Relaxed structures from a DFT study of a Ga vacancy near the interface of HfO2 on GaN(0001)

They can include metastable forms and reference structures, such as a clean host or a free molecule. Learned potentials proposed many of the starting structures, and made any amorphous part.

A periodic cell (Ga74H4Hf36N75O73, charge +4, net moment 1 μB), relaxed in r2SCAN:
262
Lattice="11.4785 0 0 -0.4415 11.47 0 0.3635 -0.1144 23.3649" pbc="T T T"
N 2.567 3.91 0.049
N 6.697 0.361 0.085
N 8.923 2.551 0.066
N 5.77 3.326 0.071
N 10.935 4.671 0.112
N 4.893 6.328 0.143
N 1.781 6.945 0.054
N 0.541 1.505 0.185
N 10.277 7.84 0.154
N 6.989 8.602 0.204
N 0.983 10.172 0.195
N 7.99 5.612 0.28
N 9.307 10.876 0.345
N 3.652 0.925 0.379
N 4.114 9.292 0.411
Ga 3.494 7.548 0.507
Ga 4.353 4.509 0.662
Ga 1.233 5.18 0.674
Ga 0.591 8.349 0.693
Ga 8.821 9.036 0.745
Ga 8.466 0.801 0.779
Ga 10.709 2.849 0.793
Ga 7.537 3.752 0.764
Ga 9.823 6.066 0.822
Ga 5.841 10.034 0.842
Ga 2.753 10.575 0.825
Ga 5.379 1.58 0.859
Ga 2.219 2.156 0.857
Ga 6.613 6.835 0.933
Ga -0.368 11.319 1.009
N 1.255 5.026 2.608
N 7.558 3.802 2.747
N 4.415 4.552 2.687
N 8.467 0.737 2.753
N 5.363 1.515 2.801
N 2.239 2.239 2.806
N 10.646 2.958 2.767
N 9.761 6.088 2.78
N 6.647 6.86 2.844
N 8.921 9.089 2.752
N 5.855 9.966 2.809
N 2.694 10.685 2.805
N -0.385 11.363 2.906
N 0.704 8.229 3.041
Ga 6.731 0.293 3.45
Ga 3.584 1.027 3.431
Ga 8.881 2.512 3.417
Ga 5.802 3.286 3.395
Ga 2.685 4.03 3.394
Ga 11.014 4.761 3.406
Ga 8.027 5.558 3.439
Ga 9.296 10.887 3.444
Ga 0.479 1.725 3.462
Ga 5.061 6.111 3.502
Ga 10.231 7.831 3.479
Ga 7.154 8.656 3.45
Ga 4.118 9.704 3.497
Ga 0.978 10.16 3.522
N 1.792 7.567 3.682
N 1.702 7.291 5.11
N 5.766 3.334 5.342
N 2.664 4.107 5.332
N 4.851 6.383 5.346
N 6.671 0.259 5.382
N 3.57 1.027 5.371
N 0.462 1.788 5.397
N 8.865 2.544 5.375
N 11.036 4.843 5.352
N 7.963 5.608 5.38
N 10.146 7.898 5.413
N 7.096 8.666 5.387
N 4.021 9.448 5.364
N 0.913 10.217 5.44
N 9.289 10.939 5.391
Ga 1.315 5.365 5.921
Ga 3.522 7.674 5.941
Ga 11.483 0.016 6.04
Ga 8.434 0.76 6.042
Ga 5.343 1.535 5.993
Ga 2.228 2.3 5.996
Ga 10.623 3.06 6.045
Ga 7.54 3.816 6.013
Ga 4.425 4.574 6.005
Ga 9.727 6.115 6.05
Ga 6.657 6.9 6.037
Ga 0.393 8.461 6.049
Ga 5.804 9.948 6.044
Ga 2.675 10.73 6.046
Ga 8.844 9.178 6.076
N 5.351 1.524 7.921
N 2.241 2.308 7.929
N 4.451 4.604 7.923
N 1.343 5.392 7.895
N 3.52 7.655 7.892
N 11.495 0.017 7.98
N 8.433 0.747 7.985
N 10.641 3.077 8.008
N 7.549 3.821 7.956
N 9.729 6.125 7.995
N 6.634 6.901 7.974
N 0.442 8.411 7.981
N 8.853 9.181 8.02
N 5.768 9.935 7.971
N 2.682 10.711 7.966
Ga 5.769 3.305 8.544
Ga 2.682 4.094 8.53
Ga 6.658 0.248 8.607
Ga 3.584 1.042 8.553
Ga 0.499 1.783 8.62
Ga 8.863 2.529 8.599
Ga 11.061 4.878 8.634
Ga 7.957 5.614 8.607
Ga 4.857 6.392 8.578
Ga 1.776 7.153 8.606
Ga 4.002 9.433 8.595
Ga 0.899 10.214 8.588
Ga 10.151 7.9 8.683
Ga 7.089 8.685 8.672
Ga 9.316 10.955 8.678
N 6.665 0.232 10.549
N 3.608 1.041 10.469
N 5.771 3.294 10.468
N 2.73 4.079 10.468
N 4.841 6.399 10.536
N 3.99 9.437 10.544
N 0.898 10.216 10.517
N 0.539 1.79 10.592
N 8.867 2.504 10.565
N 11.068 4.885 10.647
N 7.931 5.609 10.552
N 1.765 7.141 10.58
N 10.149 7.894 10.642
N 7.079 8.7 10.622
N 9.344 10.955 10.637
Ga 7.516 3.796 11.05
Ga 2.344 2.309 11.128
Ga 10.647 3.057 11.085
Ga 4.494 4.585 11.108
Ga 1.426 5.306 11.138
Ga 0.435 8.466 11.142
Ga 2.672 10.747 11.079
Ga 8.409 0.694 11.19
Ga 5.36 1.528 11.158
Ga 6.621 6.914 11.159
Ga 3.53 7.68 11.186
Ga 11.548 0.001 11.274
Ga 9.652 6.131 11.325
Ga 5.729 9.97 11.265
Ga 8.846 9.182 11.383
O 10.601 2.832 12.943
O 7.506 3.638 12.913
O 2.035 5.266 12.94
H 8.832 9.254 12.933
O 2.5 11.058 12.865
O 5.345 1.38 12.961
O 2.512 2.459 13.032
O 4.832 4.39 12.961
O 6.333 6.892 13.016
O 0.642 8.633 13.016
O 0.328 0.089 13.148
O 8.297 0.632 13.12
O 9.137 6.18 13.103
O 3.406 7.831 13.081
O 5.565 9.962 13.133
Hf 8.837 2.477 13.916
Hf 1.561 7.049 13.894
Hf 0.693 1.932 13.987
Hf 6.617 5.085 14.107
Hf 5.17 8.167 14.138
Hf 3.944 0.829 14.165
Hf 3.293 4.274 14.307
Hf 1.248 10.206 14.335
O 4.731 5.966 14.622
O 11.453 5.989 14.677
Hf 6.937 11.124 14.688
O 6.877 9.04 14.922
Hf 9.469 6.203 15.034
O 8.852 4.138 15.064
O 3.116 10.428 15.15
O 1.914 0.823 15.152
O 1.473 3.405 15.218
O 10.474 1.868 15.38
O 3.996 2.557 15.434
O 2.455 5.894 15.423
O 5.583 0.409 15.542
O 1.493 8.261 15.508
O 7.795 1.695 15.554
O 7.457 6.393 15.589
O 6.101 4.112 15.771
O -0.108 10.166 15.818
O 8.59 10.722 15.885
O 4.341 8.362 16.074
O 9.734 7.949 16.241
Hf 0.717 4.958 16.336
Hf 7.854 8.814 16.622
Hf 10.735 0.173 16.683
Hf 6.037 2.232 16.696
O 10.017 5.24 16.842
Hf 4.217 10.397 16.836
Hf 9.379 3.135 16.92
Hf 2.538 2.193 17.02
Hf 3 7.159 16.984
O 6.275 10.173 17.087
O 4.678 5.869 17.238
Hf 0.03 8.602 17.188
O 2.44 4.331 17.366
Hf 6.74 5.459 17.412
O 0.856 1.213 17.538
O 0.745 6.598 17.547
O 7.558 3.433 17.609
O 3.566 0.497 17.687
O 11.416 3.642 17.667
O 6.931 7.499 17.908
O 2.117 8.914 17.873
O 9.831 1.435 18.056
O 4.466 2.822 18.066
O 10.69 10.205 18.218
O 6.126 0.911 18.336
O 8.253 9.568 18.636
Hf 3.874 4.7 18.727
O 8.471 5.763 18.794
O 4.473 9.842 18.83
Hf 10.471 5.572 18.879
O 3.145 6.735 19.087
O 10.367 7.624 19.149
Hf 6.431 10.582 19.116
Hf 11.545 2.242 19.186
O 5.894 4.86 19.217
O 2.221 2.621 19.3
Hf 4.318 1.123 19.599
O 10.066 3.68 19.645
Hf 8.031 7.573 19.64
Hf 2.91 8.987 19.726
Hf 9.667 10.473 19.96
O 11.421 0.558 20.333
O 8.375 0.158 20.42
O 6.494 8.916 20.376
O 2.349 10.745 20.36
O 1.31 5.077 20.522
O 5.722 0.034 20.726
O 5.539 2.489 20.67
O 1.321 7.91 20.747
O 3.881 4.691 20.89
O 9.044 8.747 21.032
Hf 6.182 4.359 21.108
O 10.082 5.874 21.091
Hf 2.581 6.405 21.173
O 6.932 6.443 21.151
O 4.002 7.949 21.232
O 0.247 2.847 21.288
Hf 2.196 3.315 21.341
O 7.931 3.39 21.259
Hf 10.833 7.829 21.306
O 11.173 9.861 21.289
O 2.961 1.462 21.378
Hf 7.089 1.299 21.489
Hf 1.42 -0.042 21.64
Hf 10 3.889 21.66
Hf 5.908 7.983 21.941
H 8.272 5.724 22.649
H 3.974 0.896 22.723
H 9.783 10.753 22.699

A periodic cell (Ga74H4Hf36N75O73, charge +4, net moment 1 μB), relaxed in r2SCAN:
262
Lattice="11.4785 0 0 -0.4415 11.47 0 0.3635 -0.1144 23.3649" pbc="T T T"
N 6.777 0.512 0.049
N 10.362 7.956 0.021
N 0.662 1.807 0.143
N 9.025 2.783 0.104
N 5.822 3.52 0.115
N 4.953 6.496 0.196
N 2.047 7.204 0.158
N 7.086 8.714 0.189
N 4.243 9.454 0.193
N 3.717 1.099 0.302
N 2.685 4.061 0.272
N 8.145 5.732 0.274
N 9.402 11.056 0.261
Ga 1.397 5.459 0.476
Ga 8.916 9.177 0.643
Ga 8.539 0.977 0.746
Ga 2.88 10.703 0.679
Ga 5.453 1.747 0.829
Ga 7.587 3.909 0.808
Ga 4.448 4.697 0.776
Ga 5.919 10.162 0.824
Ga 0.178 0.057 0.884
Ga 10.784 3.039 0.888
Ga 9.923 6.292 0.91
Ga 2.337 2.31 0.951
Ga 6.716 6.946 0.96
Ga 3.654 7.744 0.993
N 11.27 4.934 1.206
N 8.485 0.812 2.711
N 8.918 9.234 2.681
N 2.772 10.734 2.7
N 5.415 1.613 2.772
N 10.643 2.931 2.85
N 7.609 3.882 2.772
N 4.493 4.663 2.772
N 5.851 10.057 2.777
N -0.324 11.454 2.8
N 2.294 2.286 2.872
N 9.657 6.248 2.856
N 6.66 6.937 2.862
N 3.633 7.734 2.869
N 1.418 7.337 3.032
N 0.771 8.263 3.014
Ga 10.889 4.805 3.233
Ga 6.744 0.33 3.419
Ga 3.697 1.006 3.42
Ga 5.865 3.382 3.422
Ga 7.118 8.75 3.404
Ga 4.093 9.476 3.424
Ga 9.339 10.996 3.391
Ga 0.516 1.787 3.505
Ga 8.875 2.545 3.453
Ga 2.989 3.89 3.545
Ga 7.937 5.65 3.493
Ga 4.87 6.448 3.477
Ga 1.092 10.418 3.497
Ga 9.932 7.932 3.567
N 11.137 4.869 5.233
N 9.355 10.978 5.344
N 6.734 0.29 5.357
N 3.635 1.024 5.356
N 0.529 1.788 5.418
N 8.911 2.571 5.392
N 5.824 3.353 5.361
N 2.74 4.096 5.388
N 8.029 5.634 5.419
N 4.952 6.406 5.408
N 10.227 7.953 5.42
N 7.164 8.702 5.359
N 4.083 9.471 5.374
N 0.981 10.216 5.38
N 1.852 7.164 5.664
Ga 11.535 0.016 6.041
Ga 8.485 0.781 6.032
Ga 5.409 1.55 5.991
Ga 2.298 2.272 6.026
Ga 10.683 3.09 6.008
Ga 7.593 3.842 6.034
Ga 4.532 4.637 6.04
Ga 1.375 5.332 6.007
Ga 9.813 6.118 6.019
Ga 6.713 6.931 6.048
Ga 3.668 7.698 6.035
Ga 5.845 9.978 6.018
Ga 2.772 10.716 6.04
Ga 0.493 8.464 6.072
Ga 8.883 9.234 6.079
N 5.405 1.512 7.913
N 2.3 2.285 7.942
N 11.548 0.005 7.967
N 8.489 0.741 7.968
N 10.692 3.077 7.978
N 7.6 3.817 7.963
N 4.508 4.596 7.953
N 1.391 5.338 7.965
N 9.803 6.116 7.964
N 6.697 6.905 7.99
N 3.607 7.651 7.988
N 0.493 8.413 8
N 8.901 9.184 8.006
N 5.825 9.933 7.957
N 2.731 10.695 7.959
Ga 5.822 3.29 8.549
Ga 6.714 0.235 8.597
Ga 3.645 1.018 8.553
Ga 0.543 1.778 8.61
Ga 8.914 2.523 8.584
Ga 2.75 4.065 8.562
Ga 8.019 5.614 8.591
Ga 4.931 6.375 8.628
Ga 1.837 7.133 8.612
Ga 4.07 9.433 8.617
Ga 0.955 10.209 8.59
Ga 11.108 4.861 8.657
Ga 10.197 7.897 8.665
Ga 7.136 8.684 8.676
Ga 9.363 10.95 8.672
N 6.715 0.199 10.53
N 3.661 1.002 10.461
N 8.907 2.481 10.548
N 5.819 3.257 10.458
N 2.779 4.032 10.486
N 7.987 5.586 10.526
N 0.939 10.188 10.504
N 0.571 1.764 10.583
N 4.89 6.355 10.581
N 1.804 7.108 10.585
N 10.185 7.879 10.613
N 7.124 8.673 10.621
N 4.041 9.412 10.559
N 9.381 10.93 10.62
N 11.113 4.859 10.654
Ga 7.557 3.782 11.034
Ga 5.416 1.495 11.147
Ga 2.388 2.26 11.12
Ga 10.676 3.034 11.079
Ga 4.54 4.527 11.138
Ga 1.482 5.268 11.137
Ga 0.472 8.435 11.119
Ga 2.714 10.709 11.063
Ga 11.582 -0.036 11.249
Ga 8.449 0.669 11.176
Ga 6.682 6.882 11.17
Ga 3.568 7.65 11.192
Ga 9.701 6.115 11.295
Ga 5.778 9.941 11.278
Ga 8.884 9.158 11.375
O 2.467 10.995 12.837
O 5.41 1.245 12.942
O 10.581 2.804 12.934
O 7.487 3.619 12.888
O 2.089 5.223 12.941
H 8.861 9.253 12.927
O 2.529 2.318 13.007
O 4.828 4.19 12.958
O 9.185 6.215 13.05
O 6.393 6.809 13.008
O 0.614 8.579 12.992
O 0.31 0.018 13.124
O 8.302 0.587 13.103
O 3.37 7.82 13.078
O 5.632 9.908 13.131
Hf 0.685 1.873 13.913
Hf 8.8 2.445 13.883
Hf 1.509 6.981 13.875
Hf 3.953 0.751 14.089
Hf 6.475 5.031 14.107
Hf 5.098 7.94 14.182
Hf 3.369 4.292 14.34
Hf 1.214 10.137 14.309
O 11.39 5.918 14.62
Hf 6.874 10.977 14.579
O 4.706 5.973 14.655
O 6.786 8.922 14.939
O 8.757 4.1 15.028
Hf 9.378 6.169 14.978
O 1.471 3.34 15.102
O 3.089 10.368 15.094
O 1.87 0.767 15.155
O 10.441 1.811 15.342
O 4.041 2.429 15.405
O 2.382 5.842 15.414
O 5.591 0.297 15.502
O 1.418 8.221 15.475
O 7.747 1.702 15.569
O 7.384 6.334 15.649
O 5.929 4.062 15.821
O -0.138 10.149 15.798
O 8.53 10.632 15.865
O 4.221 8.269 16.114
Hf 0.641 4.832 16.233
O 9.666 7.888 16.225
Hf 10.62 0.122 16.622
Hf 6.015 2.131 16.649
Hf 7.75 8.666 16.633
Hf 2.506 2.017 16.834
O 9.916 5.21 16.754
Hf 4.189 10.282 16.768
Hf 9.244 3.065 16.892
Hf 2.886 7.035 16.997
Hf -0.02 8.535 17.127
O 6.225 10.077 17.089
O 2.369 4.094 17.238
Hf 6.504 5.395 17.43
O 4.44 5.778 17.417
O 0.72 6.467 17.414
O 3.509 0.324 17.613
O 7.436 3.398 17.609
O 11.252 3.604 17.596
O 0.872 1.253 17.686
O 6.69 7.44 17.942
O 1.99 8.769 17.911
O 9.754 1.38 17.992
O 4.134 2.597 18.245
O 10.615 10.165 18.156
O 6.077 0.854 18.332
O 8.177 9.432 18.615
Hf 10.303 5.542 18.703
O 8.346 5.795 18.727
Hf 3.586 4.493 18.819
O 4.39 9.747 18.802
O 10.629 7.543 19.06
Hf 6.374 10.46 19.089
Hf 11.473 2.338 19.196
O 5.697 4.658 19.23
O 2.812 6.56 19.27
O 9.843 3.644 19.504
Hf 4.274 0.905 19.552
O 1.723 3.534 19.63
Hf 7.744 7.501 19.715
Hf 2.847 8.883 19.706
Hf 9.615 10.428 19.87
O 8.314 0.065 20.334
O 11.299 0.605 20.308
O 2.354 10.703 20.253
O 6.405 8.884 20.443
O 5.228 11.35 20.702
O 5.378 2.331 20.795
O 9.017 8.634 20.895
O 2.721 1.529 21.018
O 3.778 4.6 21.012
O 10.025 5.796 21.014
Hf 5.976 4.249 21.13
Hf 10.782 7.722 21.127
O 1.364 7.971 21.129
O 11.144 9.816 21.128
O 7.766 3.209 21.171
O 6.775 6.363 21.165
O 4.019 7.973 21.15
Hf 1.398 -0.064 21.438
Hf 7.012 1.178 21.397
O 11.41 2.945 21.361
Hf 2.776 6.391 21.353
Hf 9.665 3.852 21.492
Hf 1.919 3.309 21.64
O 1.227 5.249 21.915
Hf 5.783 8.044 22.115
H 9.823 10.962 22.608
H 4.029 1.104 22.652
H 8.366 5.866 22.655
Ga 1.113 8.435 23.22
N 1.438 10.304 23.339

A periodic cell (Ga74H4Hf36N75O73, charge +4, net moment 1 μB), relaxed in r2SCAN:
262
Lattice="11.4785 0 0 -0.4415 11.47 0 0.3635 -0.1144 23.3649" pbc="T T T"
N 6.747 0.492 0.069
N 8.998 2.765 0.112
N 5.797 3.515 0.124
N 10.324 7.939 0.107
N 1.033 10.354 0.087
N 0.641 1.766 0.152
N 1.955 7.185 0.16
N 7.048 8.706 0.211
N 3.695 1.077 0.306
N 2.664 4.037 0.274
N 8.077 5.736 0.317
N 4.881 6.521 0.31
N 4.193 9.412 0.303
N 9.373 11.038 0.283
Ga 0.648 8.512 0.449
Ga 1.354 5.415 0.456
Ga 8.875 9.169 0.7
Ga 2.845 10.697 0.733
Ga 8.514 0.958 0.76
Ga 5.427 1.738 0.835
Ga 7.562 3.902 0.82
Ga 4.416 4.688 0.775
Ga 5.889 10.142 0.849
Ga 0.145 0.044 0.928
Ga 2.31 2.285 0.946
Ga 10.766 3.003 0.887
Ga 9.857 6.258 0.945
Ga 6.663 6.956 0.997
Ga 3.534 7.733 1.002
N 11.224 4.904 1.188
N 8.469 0.793 2.724
N 8.982 9.184 2.718
N 2.769 10.759 2.736
N 5.402 1.619 2.78
N 10.631 2.901 2.849
N 7.599 3.9 2.785
N 4.461 4.671 2.777
N 5.854 10.018 2.808
N -0.324 11.425 2.832
N 2.272 2.277 2.866
N 9.648 6.259 2.88
N 6.575 6.962 2.899
N 3.265 7.714 3.042
N 0.879 8.281 3.014
Ga 10.847 4.782 3.21
Ga 6.73 0.328 3.429
Ga 3.673 1.018 3.436
Ga 5.861 3.387 3.426
Ga 7.189 8.738 3.436
Ga 9.341 10.972 3.401
Ga 0.506 1.748 3.51
Ga 8.86 2.538 3.455
Ga 2.963 3.872 3.528
Ga 7.928 5.689 3.504
Ga 4.821 6.417 3.518
Ga 10.287 7.939 3.491
Ga 4.086 9.562 3.452
Ga 1.064 10.247 3.459
N 1.934 7.581 3.62
N 1.886 7.309 5.064
N 11.128 4.894 5.202
N 6.731 0.31 5.364
N 3.636 1.066 5.366
N 0.525 1.813 5.42
N 8.908 2.589 5.393
N 5.821 3.375 5.363
N 2.736 4.13 5.365
N 8.013 5.654 5.424
N 4.93 6.429 5.42
N 10.246 7.964 5.405
N 7.168 8.717 5.379
N 4.087 9.51 5.377
N 0.993 10.265 5.387
N 9.354 10.992 5.352
Ga 1.375 5.399 5.881
Ga 11.54 0.033 6.033
Ga 8.49 0.795 6.035
Ga 5.409 1.572 5.998
Ga 2.285 2.3 6.025
Ga 10.684 3.112 5.999
Ga 7.593 3.861 6.035
Ga 4.526 4.646 6.041
Ga 9.804 6.158 5.989
Ga 3.653 7.741 6.001
Ga 0.506 8.504 5.997
Ga 5.861 9.999 6.027
Ga 2.756 10.761 6.04
Ga 6.712 6.952 6.056
Ga 8.91 9.23 6.056
N 1.4 5.406 7.849
N 5.407 1.537 7.919
N 2.298 2.316 7.936
N 4.509 4.618 7.947
N 9.799 6.137 7.941
N 3.586 7.675 7.929
N 0.522 8.421 7.927
N 11.551 0.024 7.963
N 8.491 0.763 7.972
N 10.696 3.101 7.968
N 7.601 3.839 7.963
N 6.692 6.925 7.991
N 8.911 9.2 7.992
N 5.829 9.953 7.959
N 2.739 10.728 7.959
Ga 2.736 4.107 8.523
Ga 6.716 0.257 8.601
Ga 3.646 1.051 8.556
Ga 0.543 1.795 8.603
Ga 8.917 2.546 8.585
Ga 5.827 3.313 8.553
Ga 11.119 4.893 8.607
Ga 8.023 5.634 8.588
Ga 4.922 6.404 8.609
Ga 1.836 7.161 8.59
Ga 10.217 7.916 8.627
Ga 4.068 9.455 8.603
Ga 0.96 10.221 8.563
Ga 7.148 8.704 8.67
Ga 9.368 10.966 8.662
N 6.714 0.218 10.533
N 3.66 1.03 10.464
N 5.824 3.281 10.462
N 2.768 4.062 10.451
N 7.991 5.606 10.526
N 4.042 9.428 10.546
N 0.944 10.2 10.482
N 0.573 1.78 10.572
N 8.908 2.501 10.55
N 11.12 4.876 10.613
N 4.886 6.38 10.561
N 1.808 7.126 10.553
N 10.198 7.898 10.58
N 7.129 8.692 10.614
N 9.386 10.947 10.611
Ga 7.562 3.804 11.048
Ga 2.383 2.29 11.113
Ga 10.683 3.053 11.066
Ga 4.53 4.551 11.113
Ga 1.475 5.293 11.117
Ga 0.477 8.452 11.107
Ga 2.715 10.731 11.052
Ga 11.589 -0.021 11.236
Ga 8.453 0.682 11.17
Ga 5.417 1.517 11.152
Ga 6.682 6.902 11.16
Ga 3.565 7.671 11.187
Ga 9.713 6.138 11.274
Ga 5.78 9.956 11.275
Ga 8.896 9.171 11.358
O 2.48 11.006 12.831
O 5.414 1.26 12.947
O 10.59 2.796 12.92
O 7.497 3.642 12.91
O 4.794 4.191 12.934
O 2.056 5.233 12.925
H 8.884 9.249 12.911
O 2.518 2.357 13.005
O 9.241 6.23 13.042
O 6.391 6.827 12.998
O 0.623 8.581 12.981
O 0.327 0.018 13.112
O 8.31 0.577 13.098
O 3.364 7.827 13.07
O 5.636 9.909 13.131
Hf 0.678 1.868 13.923
Hf 8.811 2.44 13.875
Hf 1.497 6.983 13.884
Hf 3.965 0.749 14.098
Hf 6.418 5.04 14.099
Hf 5.099 7.957 14.173
Hf 3.321 4.276 14.309
Hf 1.229 10.138 14.303
O 4.677 5.974 14.63
Hf 6.891 10.983 14.585
O 11.398 5.918 14.662
O 6.795 8.924 14.947
O 8.891 4.062 15.041
Hf 9.384 6.148 14.975
O 1.893 0.764 15.147
O 1.45 3.342 15.119
O 3.108 10.354 15.087
O 10.461 1.764 15.337
O 4.035 2.437 15.397
O 2.377 5.834 15.418
O 5.599 0.295 15.509
O 1.423 8.219 15.471
O 7.758 1.687 15.558
O 7.389 6.286 15.614
O 5.969 4.04 15.81
O -0.119 10.141 15.8
O 8.547 10.632 15.876
O 4.252 8.261 16.117
O 9.681 7.887 16.21
Hf 0.644 4.845 16.277
Hf 10.653 0.113 16.643
Hf 7.786 8.695 16.634
Hf 6.03 2.128 16.655
Hf 2.519 2.022 16.84
O 9.885 5.236 16.817
Hf 4.202 10.273 16.773
Hf 9.272 3.049 16.893
Hf 2.932 7.013 16.997
Hf -0.01 8.524 17.125
O 6.242 10.078 17.104
O 2.383 4.105 17.244
Hf 6.548 5.382 17.435
O 4.503 5.746 17.373
O 0.713 6.485 17.469
O 3.517 0.316 17.614
O 7.461 3.379 17.608
O 11.254 3.575 17.587
O 0.886 1.233 17.681
O 6.787 7.426 17.932
O 2.033 8.772 17.876
O 9.774 1.359 18.009
O 4.154 2.582 18.233
O 10.643 10.139 18.175
O 6.098 0.853 18.35
O 8.2 9.436 18.646
Hf 3.623 4.495 18.813
Hf 10.262 5.538 18.752
O 8.299 5.717 18.841
O 4.41 9.773 18.81
O 10.431 7.528 19.111
Hf 6.394 10.46 19.103
Hf 11.483 2.309 19.203
O 5.711 4.638 19.23
O 2.927 6.535 19.201
O 9.862 3.618 19.525
Hf 4.286 0.885 19.554
O 1.744 3.497 19.613
Hf 7.823 7.51 19.731
Hf 2.847 8.885 19.686
Hf 9.644 10.4 19.903
O 11.341 0.571 20.328
O 2.361 10.678 20.297
O 8.338 0.055 20.366
O 6.416 8.856 20.441
O 5.243 11.336 20.719
O 5.379 2.315 20.801
O 1.324 7.837 20.817
O 2.736 1.498 21.046
O 3.765 4.612 21.005
O 9.032 8.653 20.979
Hf 5.979 4.228 21.122
O 10.025 5.778 21.1
O 7.766 3.2 21.185
O 6.747 6.367 21.22
Hf 10.819 7.722 21.218
O 3.979 7.983 21.195
O 11.185 9.786 21.164
Hf 2.694 6.417 21.309
Hf 7.022 1.165 21.414
O 11.431 2.92 21.366
Hf 1.408 -0.104 21.503
Hf 9.681 3.825 21.507
Hf 1.947 3.292 21.615
O 1.212 5.22 21.913
Hf 5.774 8.017 22.098
H 9.797 10.933 22.632
H 4.012 1.076 22.656
H 8.32 5.856 22.692
